First-principles data

PBEsol predicts that Ta₃V₂C₅ (001) (Immm) (23.0 Å thick film) has an average nearest-neighbor distance of 2.135 angstrom, a z_max − z_min of the slab's atomic positions of 21.36 angstrom and a shortest interatomic contact of 2.054 angstrom. PBEsol predicts that MgAs₂O₆ (100) (P4₂/mnm) (4.5 Å thick film) has an average nearest-neighbor distance of 1.779 angstrom, a z_max − z_min of the slab's atomic positions of 4.332 angstrom and a shortest interatomic contact of 1.689 angstrom. PBEsol gives ordered Cd₀.₅Zn₀.₅S (112̄0) (R3m) (7.9 Å thick film) an average nearest-neighbor distance of 2.330 angstrom, a z_max − z_min of the slab's atomic positions of 6.597 angstrom and a shortest interatomic contact of 2.254 angstrom. PBEsol predicts that ordered TiSi₀.₅Ge₀.₅ (100) (C2/m) (4.4 Å thick film) has an average nearest-neighbor distance of 2.610 angstrom, a z_max − z_min of the slab's atomic positions of 2.189 angstrom and a shortest interatomic contact of 2.590 angstrom. r2SCAN+rVV10 gives a sheet of Ge2SeTe (Pmc21) (3 layers) an average nearest-neighbor distance of 2.626 angstrom and a distance between the outermost atomic planes of 14.84 angstrom. PBE predicts that MgZn₂Te₃ (112̄0) (P3m1) (4.4 Å thick film) has an average nearest-neighbor distance of 2.622 angstrom, a z_max − z_min of the slab's atomic positions of 2.892 angstrom and a shortest interatomic contact of 2.590 angstrom. PBE predicts that CuSe₂ (100) (Pnnm) (5.1 Å thick film) has an average nearest-neighbor distance of 2.380 angstrom, a z_max − z_min of the slab's atomic positions of 4.543 angstrom and a shortest interatomic contact of 2.367 angstrom. PBE gives SrCuP (112̄0) (P6₃/mmc) (4.1 Å thick film) an average nearest-neighbor distance of 2.476 angstrom, a z_max − z_min of the slab's atomic positions of 2.081 angstrom and a shortest interatomic contact of 2.223 angstrom. PBEsol gives ordered LiGaSe₁.₅S₀.₅ (010) (Cm) (5.9 Å thick film) an average nearest-neighbor distance of 2.345 angstrom, a z_max − z_min of the slab's atomic positions of 4.819 angstrom and a shortest interatomic contact of 2.255 angstrom. rev-vdW-DF2 predicts that a 2D sheet of orthorhombic GeS (thickness 1 layer) has an average nearest-neighbor distance of 2.413 angstrom, a distance between the outermost atomic planes of 2.587 angstrom, a unit-cell edge length a of 3.632 angstrom and a lattice constant b of 4.415 angstrom. PBE gives Ti₃Pt₂NiGe₃ (100) (I4̄m2) (6.2 Å thick film) an average nearest-neighbor distance of 2.465 angstrom, a z_max − z_min of the slab's atomic positions of 4.498 angstrom and a shortest interatomic contact of 2.326 angstrom. PBEsol predicts that CuInAl (110) (Fmmm) (8.8 Å thick film) has an average nearest-neighbor distance of 2.521 angstrom, a z_max − z_min of the slab's atomic positions of 8.094 angstrom and a shortest interatomic contact of 2.457 angstrom. PBEsol gives ordered In₀.₆Al₀.₄As (100) (Imm2) (6.3 Å thick film) an average nearest-neighbor distance of 2.521 angstrom, a z_max − z_min of the slab's atomic positions of 4.877 angstrom and a shortest interatomic contact of 2.432 angstrom. PBE predicts that the (10-10) surface of wurtzite InSb (P63mc) (12.1 Å film) has an average nearest-neighbor distance of 2.835 angstrom, a z_max − z_min of the slab's atomic positions of 10.11 angstrom and a shortest interatomic contact of 2.782 angstrom. PBE gives the (010) surface of Ga6PAs5 (Cm) (18.2 Å film) an average nearest-neighbor distance of 2.439 angstrom, a z_max − z_min of the slab's atomic positions of 16.66 angstrom and a shortest interatomic contact of 2.370 angstrom. PBE+D3(BJ) predicts that a sheet of BO2N (Pmm2) (1 layer) has an average nearest-neighbor distance of 1.441 angstrom, a distance between the outermost atomic planes of 2.633 angstrom, a unit-cell edge length a of 2.347 angstrom and a lattice constant b of 2.772 angstrom.